Simulation summary

C2H6BaN4O5 in P2_1/c
functional: r2SCAN+rVV10 shifted to the HSE06 gap
refractive index at 589 nm (at 5° from a): 1.55
refractive index at 589 nm (along b): 1.73
refractive index at 589 nm (nearly perpendicular to the ab plane): 1.74

Co2V2O7 in C2/m
functional: r2SCAN+U shifted to the HSE06 gap
refractive index at 589 nm (along a): 2.41
refractive index at 589 nm (perpendicular to the ab plane): 2.51
refractive index at 589 nm (along b): 2.52